Simulation summary

Task: estimate the LAK on r2SCAN geometries result for an O atom (bonded to 2 In and 1 Zn; 3.61 Å from the defect) at an O vacancy holding one H (charge -1; as H on metal; the missing O was bonded to 1 In and 2 Zn; nearest metals Zn at 1.7 Å, In at 1.9 Å, Zn at 2.0 Å, Zn at 3.1 Å and Zn at 3.4 Å) in amorphous oxide of In and Zn in the atomic ratio 1:1 (remark: such values missed their lab check; a learned potential made the glass; it may ionize in a larger cell; metals trap two of the electrons, and in HSE06 such forms are almost never as stable as charge +1).
Answer: C_Q(¹⁷O) 3.28 MHz